At the rev-vdW-DF2 level, NiCl adsorbed on (110)-oriented, Al/Ni-terminated NiAl after prior adsorption of 12.8 H atoms per nm² (cell cross-section 0.94 nm^2) shows a shortest Ni–Al bond length between adsorbate and surface of 2.40 Å, a shortest Ni-Ni bond length at the adsorbate/surface interface of 2.40 Å, a shortest Cl–Al bond length between adsorbate and surface of 2.48 Å and a Ni-Cl bond length of the adsorbed species of 2.22 Å.